DFT results

* HfAuZn₂ (space group No. 216): vdW-DF3-opt2 density of states within about 0.2 eV of the Fermi level 0.345 states/eV per atom, mean Fermi velocity 6.822 10⁵ m/s